Simulation summary

crystal & symmetry & case & method & calculated band gap [eV] \\
\hline
AuAlS2 & #12 & - & HSE & 2.50 \\
AsSeCl & #12 & free-standing 2D crystal, 3 layers & HSE12 & 1.89 \\
LuBiO3 & #161 & - & HISS & 4.97 \\
YZrGe & - & (100)-oriented film, about 8 Å thick (on the ordered crystal's own axes), with La for the outermost Y & r²SCAN & 0.00 \\